Ge(100) (bare, buckled dimers, p(2×2)) vs. SiO₂ (amorphous, 4.1 OH nm⁻²), initial uptake of Ge2H6 with no inhibitor, precursor pressure at the surface 10 Pa by transition-state theory on optB88-vdW//r²SCAN+rVV10 (no better than guessing on published processes) (remark: r2SCAN+rVV10 missed its lab check on sticking probabilities; first steps on ideal surfaces, not a film's selectivity; one patch of a glass that a learned potential made; the limits are for a further step that takes 1 s or no time; the slab has a lower form; this approach missed its lab check on selectivity; uptake on bare Ge may be too low) => lower limit on log10 of the uptake rate on the bare Ge surface normalized to that on SiO₂ at 400 °C 6.0, lower limit on log10 of the uptake rate on the bare Ge surface normalized to that on SiO₂ at 500 °C 3.8, lower limit on log10 of the uptake rate on the bare Ge surface normalized to that on SiO₂ at 600 °C 2.1, upper bound on log10 of the ratio of the uptake rate on bare Ge to that on SiO₂ at 400 °C 9.4, upper bound on log10 of the ratio of the uptake rate on bare Ge to that on SiO₂ at 500 °C 8.5, upper bound on log10 of the ratio of the uptake rate on bare Ge to that on SiO₂ at 600 °C 7.8